{"formula": "SrSc2O4", "sg": "Cmcm", "case": "electrons", "xc": "HSE06 + spin-orbit coupling", "Seebeck coefficient at 900 K and a carrier concentration of 1e+18 cm⁻³ [uV/K]": -608, "Seebeck coefficient at 900 K and a carrier concentration of 1e+19 cm⁻³ [uV/K]": -411, "Seebeck coefficient at 900 K and a carrier concentration of 1e+20 cm⁻³ [uV/K]": -220, "Seebeck coefficient at 900 K and a carrier concentration of 1e+21 cm⁻³ [uV/K]": -75}
{"formula": "La2BiInO7", "sg": "Imma", "xc": "r2SCAN", "average vibrational frequency of the lanthanum atoms [1/cm]": 131, "average vibrational frequency of the bismuth atoms [1/cm]": 161, "average vibrational frequency of the indium atoms [1/cm]": 169, "average vibrational frequency of the oxygen atoms [1/cm]": 379}
{"formula": "CaBa2B2S6", "sg": "C2/m", "xc": "r2SCAN", "ν of the strongest IR band [1/cm]": 839, "IR intensity of the most intense mode [km/mol]": 2117, "infrared intensity sum [km/mol]": 5876, "highest infrared-active longitudinal optical mode frequency [1/cm]": 888}
{"formula": "calcium lanthanum telluride (CaLa2Te4)", "sg": "P2/m", "case": "at T = 300 K", "xc": "r²SCAN+rVV10", "phononic part of the thermal conductivity for heat flow along the crystallographic a axis [W/(m·K)]": 1.9, "b-direction phonon thermal conductivity kph [W/(m·K)]": 3.0, "lattice thermal conductivity along the c axis [W/(m·K)]": 2.4}